DFT results

Formula; System; Method; Remark; Result
vacuum-separated Hf₀.₅Zr₀.₅O₂ (100) slab containing 8 cation planes and constructed from the tetragonal structure (space group P42/nmc); indexing cell: 3.6 × 3.6 × 5.2 Å, cation order: alternating Hf/Zr planes, adsorbates: none; r2SCAN+rVV10; "this method missed its lab check; the film left that phase as it relaxed, and what it became depends on the search"; "relative change in interlayer spacing from the bulk value for cation layers 1 and 2 (layer 1 at the surface, mean of the two faces) -34.9 %; relative change in interlayer spacing from the bulk value for cation layers 2 and 3 (layer 1 at the surface, mean of the two faces) 38.0 %; relative change in interlayer spacing from the bulk value for cation layers 3 and 4 (layer 1 at the surface, mean of the two faces) -26.4 %; relative change in interlayer spacing from the bulk value for cation layers 4 and 5 (layer 1 at the surface, mean of the two faces) 32.0 %"
Pca2_1 HfO₂ (101) slab in vacuum (8 cation layers); P along c, 2 F⁻ adsorbed on the P+ surface and 2 F substituting for O on the P− surface per 36 Å²; r2SCAN+rVV10; "not checked against measurements; it may have no barrier to the lower form; only metastable"; "expansion (+) or contraction (−) of the 1–2 cation layer spacing relative to bulk (numbering starts at the face the polarization points toward) -15.3 %; expansion (+) or contraction (−) of the 2–3 cation layer spacing relative to bulk (numbering starts at the face the polarization points toward) 6.4 %; expansion (+) or contraction (−) of the 3–4 cation layer spacing relative to bulk (numbering starts at the face the polarization points toward) -7.4 %; expansion (+) or contraction (−) of the 4–5 cation layer spacing relative to bulk (numbering starts at the face the polarization points toward) 3.1 %; expansion (+) or contraction (−) of the 5–6 cation layer spacing relative to bulk (numbering starts at the face the polarization points toward) -2.9 %; expansion (+) or contraction (−) of the 6–7 cation layer spacing relative to bulk (numbering starts at the face the polarization points toward) 1.8 %"
a free-standing (100) film of 8 cation layers cut from tetragonal (P42/nmc) ZrO2; indexed on a 3.6 × 3.6 × 5.2 Å cell, with 2 H2O taken up on each face per 37 Å² cell; r2SCAN+rVV10; not checked against measurements; "relative change in interlayer spacing from the bulk value for cation layers 1 and 2 (layer 1 at the surface, mean of the two faces) -16.4 %; relative change in interlayer spacing from the bulk value for cation layers 2 and 3 (layer 1 at the surface, mean of the two faces) 11.9 %; relative change in interlayer spacing from the bulk value for cation layers 3 and 4 (layer 1 at the surface, mean of the two faces) -6.5 %; relative change in interlayer spacing from the bulk value for cation layers 4 and 5 (layer 1 at the surface, mean of the two faces) 6.0 %"